Q: What does DFT (LDA) give for Tl4CdHgSi2Se8 (P-42m) (remark: doubtful: it includes the strain energy of another functional's geometry)?
A: The heat of formation is -0.37 eV atom⁻¹.

Q: What does DFT-r2SCAN give for Zr3HfCN3 (P4/mmm)?
A: The density ρ is 8.629 g/cm³, the avg. NN distance rNN is 2.299 Å, the cell length a is 4.602 Å, the c lattice constant is 4.599 Å and the average of the 6 shortest interatomic distances from the Zr site is 2.301 Å.